Simulation summary

With PBE0@PBE, we obtain for wurtzite GeSi a calculated smallest valence-to-conduction band gap at the same k-point of 1.699 eV. Calculations on Mo<sub>3</sub>W [C2/m] (R-3m site ordering) with PBEsol yield a ρ<sub>calc</sub> of 12.72 g/cm³ and an average nearest-neighbor distance ⟨d<sub>NN</sub>⟩ of 2.710 angstrom. Calculations on HfO<sub>6</sub>Sn<sub>2</sub>Zr [P4mm] with r²SCAN yield a calculated VBM–CBM gap of 1.64 eV. With r²SCAN, we obtain for a sheet of GeNBr an electron affinity (EA) of 4.88 eV. Calculations on HfSi<sub>4</sub>Ti [F222] (under uniaxial strain of +2% in the [001] direction) with PBE yield a DOS within ~0.2 eV of E<sub>F</sub> of 0.358 states/eV per atom, an E<sub>strained</sub> − E<sub>unstrained</sub> of 6.625 meV/atom and a stress along the uniaxial loading direction (positive for tension) of 6.760 GPa. Calculations on Bi<sub>2</sub>CoGeO<sub>6</sub> [R3] (under biaxial strain of -1.5% in the (0001) plane) with PET-OMat-S (machine-learned potential) yield an E<sub>strained</sub> − E<sub>unstrained</sub> of 5.179 meV/atom and a half-trace of the in-plane stress tensor (compression negative) of -4.402 GPa. Calculations on AlCo [R-3m] (under biaxial strain of -1% in the (0001) plane) with r²SCAN+rVV10 yield a magnetization M of 0.84 μB per atom. With r²SCAN, we obtain for a sheet of GaSbSeTe<sub>2</sub> an average nearest-neighbor distance ⟨d<sub>NN</sub>⟩ of 2.847 angstrom, a thickness t measured between outermost atomic centres of 6.625 angstrom, a cell parameter a of 4.085 angstrom and an average distance from the Ga site to its 6 nearest neighbors of 2.808 angstrom.